Computed values

Compound & Symmetry & Theory & Index of refraction at 589 nm for light polarized perpendicular to the c-axis & RI at 589 nm (along c) \\
\hline
PuClF & #187 & r2SCAN shifted to the HSE06 gap & 2.29 & 3.74 \\
CsTbGeBr6 & #149 & r2SCAN+rVV10 shifted to the HSE06 gap & 1.96 & 1.91 \\